1. hydroxylated rutile SnO₂(110) with 4.7 terminal and 4.7 bridging OH per nm², surface Sn atom (bonded to 5 O, and to O of the adsorbate; 1.9 Å below the adsorbate-free surface's top heavy atom) beside the adsorbed product of the step OH* + EtOH → OEt* + H2O, surface coverage 0.78 nm⁻²: HSE06 ΔSCF on r2SCAN+rVV10 geometries (remark: its lab check passed, but had no case like this; its calibration, in a metal, may not carry over; the product may have lower forms) Sn 3d5/2 binding energy (referenced to the vacuum level of the adsorbate-free surface, calibrated to one measured line) 492.29 eV